Computed values

formula, space group, case, functional, remark, result
Mg4ZnSiAl4, Pmma, (2+2) SL, PBEsol, -, ΔEf 0.03 eV per atom
CrFeIr2, Pmm2, 1 + 1 superlattice, TM, doubtful: it includes the strain energy of another functional's geometry, ΔEf -0.11 eV per atom
Sc2NiPd, P4/mmm, (4+4) SL, PBEsol, -, ΔEf -0.69 eV per atom
MoCr2, Fd-3m, -, PBEsol, -, "near-Fermi-level density of states (DOS, window half-width ≈ 0.4 eV) 1.349 states/eV per atom"
Ag2AlGaO4, P-6m2, 2 + 2 superlattice, MACE-MPA-0 (machine-learned potential), -, bulk modulus K 148 GPa
Ni3Cd, P63/mmc, -, PBEsol, -, net magnetization 0.27 μB/atom
Sr3Ca3Sn2O, P3m1, (1+1) SL, PBEsol, -, Debye temperature from elastic constants 252.1 K
SrRhNiBi2, P4/nmm, -, r2SCAN, -, "near-Fermi-level density of states (DOS, window half-width ≈ 0.4 eV) 0.633 states/eV per atom"